Simulation summary

## 4H-SiC in P63mc, Cl on C's site next to Sc on Si's site, 4H polytype, charge +2, on the C site with 4 Si at 1.89 Å and the Si site with 4 C at 1.88 to 1.89 Å, atom: C with 3 Si at 1.82 to 1.86 Å and 1 Sc at 2.06 Å, 2.1 Å from the defect
DFT (r2SCAN) results
ground-state partial charge on carbon from Bader analysis: -2.60 e
defect-induced change in the Bader charge on carbon: 0.13 e

## hydroxylated monoclinic HfO2(-111), with 2.3 terminal OH and 2.3 bridging OH per nm², C atom (bonded to 3 H and N; one of 4 alike) of intact adsorbed SiH2(NMe2)2, coverage 0.76 per nm²
r2SCAN on r2SCAN+rVV10 geometries results
remark: a bond of the surface opens
Bader effective charge of carbon in the ground state: 0.39 e
q_Bader(C) with the core hole (hole charge included): -0.75 e
screening electrons gained by the adsorbate with the core hole (Bader count, which overstates charge transfer): 0.13
spread of the C 1s initial-state shifts across like atoms (highest minus lowest): 0.20 eV

## clean (110)-oriented GaAs surface, C atom (bonded to 3 H and Al, and to Ga of the surface) of intact adsorbed AlMe3, surface coverage 0.74 nm⁻²
r2SCAN on r2SCAN+rVV10 geometries results
Bader effective charge of carbon in the ground state: -0.61 e
q_Bader(C) with the core hole (hole charge included): -1.37 e
screening electrons gained by the adsorbate with the core hole (Bader count, which overstates charge transfer): 0.37

## amorphous SiO2 with 4.1 F per nm², C atom (bonded to 3 H and N; C-N 1.45 Å; one of 3 alike) of intact adsorbed Hf(NEtMe)4, coverage 0.69 per nm²
r2SCAN on r2SCAN+rVV10 geometries results
remark: one small patch, and a learned potential made the glass; the surface is metastable, as it has a lower form
Bader effective charge of carbon in the ground state: 0.39 e
q_Bader(C) with the core hole (hole charge included): -0.75 e
screening electrons gained by the adsorbate with the core hole (Bader count, which overstates charge transfer): 0.08
spread of the C 1s initial-state shifts across like atoms (highest minus lowest): 0.19 eV

## H/Si(100)-(2×1) (1 ML, one H per dimer atom), C atom (in C4H12N2Sb; bonded to 3 H and N; one of 4 alike) of the adsorbed product of the step Si-H* + Sb(NMe2)3 → Si-Sb(NMe2)2* + HNMe2, surface coverage 0.85 nm⁻²
r2SCAN on r2SCAN+rVV10 geometries results
remark: the product may have lower forms; less sure, as electrons probably drifted into a level that the hole pulls down
q_Bader(C) with the core hole (hole charge included): -0.75 e
screening electrons gained by the adsorbate with the core hole (Bader count, which overstates charge transfer): 0.21

## (0001) surface of β-Si3N4 with NH2 and NH coverages of 6.0 and 6.0 nm⁻², C atom (in a molecule with no bond to the surface; bonded to 2 H and 2 C; one of 2 alike) of intact adsorbed BuOH, surface coverage 0.67 nm⁻²
r2SCAN on r2SCAN+rVV10 geometries results
Bader effective charge of carbon in the ground state: 0.02 e
q_Bader(C) with the core hole (hole charge included): -1.07 e
screening electrons gained by the adsorbate with the core hole (Bader count, which overstates charge transfer): 0.06
spread of the C 1s initial-state shifts across like atoms (highest minus lowest): 0.14 eV